Simulation summary

compound, space group, case, functional, remark, result
otherwise clean 2×1-reconstructed Si(001) surface, -, "reaction Br* + H* → HBr(g) (recombinative desorption) at facing atoms of two dimer rows (Si-Br and Ge-H), 2.36 nm² cell", RPBE//r2SCAN+rVV10, "not checked against measurements; a state with two lone dangling bonds may have a lower, spin-polarized form", ΔE_rxn (to separated products) 1.47 eV
fluorinated m-HfO2(-111) slab with 18.3 F atoms per nm² of surface, -, "F atom (bonded to C; F-C 1.35 Å) of intact adsorbed hexafluorobutadiene, coverage 0.76 per nm²", r2SCAN+rVV10, "the surface is metastable, as it has a lower form", perpendicular height above the outermost heavy atom of the adsorbate-free substrate 2.2 Å
Au at the Σ5 (001) twist grain boundary in bcc Mo, -, one solute atom per 0.99 nm², r²SCAN, not checked against measurements, "FS segregation energy with the solute staying at the site exposed by cleavage, substitutional site in bulk Mo as zero (negative = bound) -2.51 eV"
"SiF3-H + H3O⁺(aq) (acid hydrolysis, Si–H cleavage)", -, "3 further explicit waters, etchant at 1 mol/L, an alternative to the lowest path found, associative path", LC-ωPBE-D3(BJ)/SMD//B3LYP-D4, "this method missed its lab check; probably too high, as the hydronium must stay beside the bond", Gibbs energy of activation at 25 °C taken as the largest increase from the reactants or any preceding minimum 105.8 kJ/mol
amorphous gallium zinc oxide with an atomic Ga:Zn ratio of 1:5, -, "O atom (bonded to 4 Zn at 1.91 to 2.01 Å), defect-free, quenched sample 5", HSE06 on r2SCAN geometries, "such values missed their lab check; a learned potential made the glass; the sign means little, as η is near 1", ¹⁷O quadrupolar coupling constant C_Q -1.15 MHz
nickel disilicide, Fm-3m, silver atom occupying a nickel lattice site, r²SCAN, -, "partial charge on silver from Bader analysis -0.89 e; Ag site moment, m(Ag) 0 Bohr magnetons; defect relaxation volume 15.7 Å3; minimum Ag-Si distance 2.49 Å"
"hydroxylated anatase TiO2(001), with 4.7 terminal OH per nm²", -, "reaction O-TiF3* + H2O → O-TiF2(OH)* + HF (co-reactant's ligand exchange; following O-H* + TiF4 → O-TiF3* + HF; the grafted Ti is bonded to one O and one OH of the surface), 1.28 nm² cell", r2SCAN+rVV10, -, product-state bond length of the newly formed Ti–O bond 1.88 Å
amorphous gallium zinc oxide with an atomic Ga:Zn ratio of 1:1, -, "O atom (bonded to 1 Ga and 2 Zn; 3.78 Å from the defect) at an O vacancy (charge +2; the missing O was bonded to 3 Ga; nearest metals Ga at 1.8 Å, Ga at 2.2 Å, Ga at 2.5 Å, Zn at 2.9 Å and Zn at 3.8 Å)", r²SCAN, such values missed their lab check; a learned potential made the glass; includes a lasting rearrangement of the glass, ¹⁷O quadrupolar coupling constant C_Q 5.88 MHz; quadrupolar asymmetry parameter ηQ 0.54
gas-phase abstraction TiCpCl3 + SiCl3 → TiCpCl2 + SiCl4, -, -, PBE0-D3(BJ)//ωB97X-D3(BJ), the same calculation in ωB97M-V missed its lab check on activation energies, "enthalpy of activation at 298 K (doublet pathway, from separated reactants) -22.5 kJ/mol"
MgO, Fm-3m, "Hf on Mg's site, charge 0, spin 1, about C2h symmetry, nucleus: O with 6 Mg at 2.07 to 2.11 Å, 4.74 Å from the atom with the most spin, mean of 4 alike", PBEsol on HSE06 geometries, another electronic state than HSE06's; not a gapped ground state in this method, a_iso(¹⁷O) -11.3 MHz; anisotropic ¹⁷O hyperfine coupling constant b (A∥ = a + 2b) -0.09 MHz; electric quadrupole interaction constant eQV_zz/h of O-17 0.29 MHz; spin density integrated over the atom's Voronoi cell 0.005 electrons
the gas-phase ligand exchange SiBr4 + Al(C2H5)3 → SiBr3CH2CH3 + Al(C2H5)2Br, -, -, transition-state theory with Eckart tunneling on PW6B95-D3(BJ)//ωB97X-D3(BJ), not checked against measurements, common logarithm of the high-pressure limiting rate coefficient in cm³ molecule⁻¹ s⁻¹ at 100 °C -25.2; common logarithm of the high-pressure limiting rate coefficient in cm³ molecule⁻¹ s⁻¹ at 200 °C -23.2; common logarithm of the high-pressure limiting rate coefficient in cm³ molecule⁻¹ s⁻¹ at 300 °C -21.9; common logarithm of the high-pressure limiting rate coefficient in cm³ molecule⁻¹ s⁻¹ at 400 °C -20.9
"fluorinated wurtzite ZnO(10-10), with 11.9 F per nm²", -, "surface F atom (bonded to Zn, and to Hf of the adsorbate; 0.3 Å below the adsorbate-free surface's top heavy atom) beside intact adsorbed HfCl4, coverage 0.75 per nm²", r2SCAN on r2SCAN+rVV10 geometries, "the surface is metastable, as it has a lower form; at best metastable, as a reacted form is lower; a bond of the surface opens", "ground-state q_Bader(F) -0.76 e; QTAIM charge of F in the presence of the core hole, including the hole's charge -0.04 e"